## monoclinic HfO2, F_O–V_O, charge 0, spin 1/2, on the O site with 4 Hf at a mean 2.20 Å and the O site with 3 Hf at a mean 2.08 Å, about C1 symmetry, nucleus: Hf with 6 O at 2.08 to 2.23 Å, 3.28 Å from the atom with the most spin
HSE06 results
remark: hardly checked against measurements for such a metal; the orbital term is left out, and may be large; the isotropic part lacks core polarization
¹⁷⁷Hf Fermi contact hyperfine interaction: -22.1 MHz
¹⁷⁷Hf anisotropic hyperfine parameter b (A∥ = a + 2b): 6.38 MHz